Computed values

compound  space group  case  theory  mean surface energy [J/m²]  mean tensile surface stress averaged over directions [N/m]
(10-2)-oriented Al1 Se3 Y1 surface  Pm  half a layer of Se termination above Al and, on the other side, half a layer of Se termination above Se and Al  r²SCAN+rVV10  0.54  0.0
YMgIn  P-62m  (10-10) surface, ending in Mg over In and, on the other side, ending in YMgIn over Mg  r2SCAN meta-GGA  1.24  0.6